Simulation summary

## BaCa2Ag (#123)
MACE-MPA-0 (machine-learned potential) results
V/N: 38.2 Å^3/atom

## InGa4P2As3 (#160), at 1 GPa
DFT-PBEsol results
calculated electronic band gap: 0.62 eV